{"compound": "barium yttrium oxide BaY₂O₄", "space_group": "Cmcm", "method": "r2SCAN meta-GGA", "highest polar longitudinal frequency [cm-1]": 600}
{"compound": "RhAsP", "space_group": "P2₁/c", "method": "r2SCAN meta-GGA", "highest polar longitudinal frequency [cm-1]": 434}
{"compound": "Mn₂Pr₂O₃Se₂", "space_group": "I4/mmm", "method": "r²SCAN and HSE06", "highest polar longitudinal frequency [cm-1]": 544}
{"compound": "FeNi₂GeO₆", "space_group": "P1", "method": "r²SCAN+U and HSE06", "highest polar longitudinal frequency [cm-1]": 724}
{"compound": "Fe3(BO3)2", "space_group": "Pnnm", "method": "r²SCAN+U and HSE06", "highest polar longitudinal frequency [cm-1]": 1402}
{"compound": "AgLaBaTeS₂", "space_group": "Cmcm", "method": "r²SCAN and r²SCAN+rVV10", "highest polar longitudinal frequency [cm-1]": 258}
{"compound": "strontium scandium oxide Sr₃Sc₄O₉", "space_group": "R3", "method": "r2SCAN meta-GGA", "highest polar longitudinal frequency [cm-1]": 732}
{"compound": "strontium gallium oxide Sr₃Ga₂O₆", "space_group": "I4/mmm", "method": "r2SCAN meta-GGA", "highest polar longitudinal frequency [cm-1]": 696}
{"compound": "aluminum vanadium oxide AlVO₄", "space_group": "P2/c", "method": "r2SCAN meta-GGA", "highest polar longitudinal frequency [cm-1]": 871}
{"compound": "C₂H₆MnO₆P₂", "space_group": "P-1", "method": "r²SCAN+rVV10 and HSE06", "highest polar longitudinal frequency [cm-1]": 3099}
{"compound": "barium titanium oxide BaTiO₃", "space_group": "P2₁/m", "method": "r2SCAN meta-GGA", "highest polar longitudinal frequency [cm-1]": 866}
{"compound": "HgGa2Se2", "space_group": "R-3m", "method": "r²SCAN and r²SCAN+rVV10", "highest polar longitudinal frequency [cm-1]": 246}
{"compound": "YInTeO6", "space_group": "P312", "method": "r2SCAN meta-GGA", "highest polar longitudinal frequency [cm-1]": 724}
{"compound": "Ag2MgGeS4", "space_group": "Pmn21", "method": "r2SCAN meta-GGA", "highest polar longitudinal frequency [cm-1]": 417}
{"compound": "PbB₂O₃F₂", "space_group": "P31m", "method": "r2SCAN meta-GGA", "highest polar longitudinal frequency [cm-1]": 1143}
{"compound": "nickelaustinite CaNiAsO₅H", "method": "r²SCAN+U and HSE06", "highest polar longitudinal frequency [cm-1]": 3528}
{"compound": "ordered Ba₂SiTe₂.₅Se₁.₅", "space_group": "P1", "method": "r²SCAN and r²SCAN+rVV10", "highest polar longitudinal frequency [cm-1]": 416}
{"compound": "gadolinium lutetium oxide Gd₅Lu₃O₁₂", "space_group": "I2₁2₁2₁", "method": "r²SCAN and HSE06", "highest polar longitudinal frequency [cm-1]": 604}
{"compound": "MgZnGe2O6", "space_group": "C2/c", "method": "r2SCAN meta-GGA", "highest polar longitudinal frequency [cm-1]": 879}
{"compound": "cadmium beryllium selenide CdBe₂Se₃", "space_group": "Fdd2", "method": "r2SCAN meta-GGA", "highest polar longitudinal frequency [cm-1]": 536}
{"compound": "BP3N6", "space_group": "P21/c", "method": "r2SCAN meta-GGA", "highest polar longitudinal frequency [cm-1]": 1403}
{"compound": "potassium copper niobium selenide K₂CuNbSe₄", "space_group": "Fddd", "method": "r²SCAN and r²SCAN+rVV10", "highest polar longitudinal frequency [cm-1]": 342}
{"compound": "scandium aluminum fluoride ScAl₂F₉", "space_group": "P-3m1", "method": "r2SCAN meta-GGA", "highest polar longitudinal frequency [cm-1]": 769}
{"compound": "cesium manganese fluoride CsMnF₄", "space_group": "P4/n", "method": "r²SCAN+U and HSE06", "highest polar longitudinal frequency [cm-1]": 687}
{"compound": "Sr₃NaSbO₆", "space_group": "R-3c", "method": "r2SCAN meta-GGA", "highest polar longitudinal frequency [cm-1]": 644}
{"compound": "HgNH₂Cl", "space_group": "Pmma", "method": "r²SCAN and r²SCAN+rVV10", "highest polar longitudinal frequency [cm-1]": 3377}
{"compound": "barium scandium gallium oxide Ba₂ScGaO₅", "space_group": "Imma", "method": "r2SCAN meta-GGA", "highest polar longitudinal frequency [cm-1]": 817}
{"compound": "magnesium cadmium sulfide MgCd₂S₃", "space_group": "Cmc2₁", "method": "r2SCAN meta-GGA", "highest polar longitudinal frequency [cm-1]": 378}
{"compound": "CdBaSbF", "space_group": "P4/nmm", "method": "r²SCAN and r²SCAN+rVV10", "highest polar longitudinal frequency [cm-1]": 309}
{"compound": "demicheleite-(Cl) (BiSCl)", "space_group": "Pnma", "method": "r²SCAN and r²SCAN+rVV10", "highest polar longitudinal frequency [cm-1]": 310}
{"compound": "magnesium indium molybdenum oxide Mg₂InMoO₆", "space_group": "P1", "method": "r²SCAN+U and HSE06", "highest polar longitudinal frequency [cm-1]": 818}
{"compound": "magnesium aluminum selenide MgAl₂Se₄", "space_group": "R-3m", "method": "r²SCAN and r²SCAN+rVV10", "highest polar longitudinal frequency [cm-1]": 481}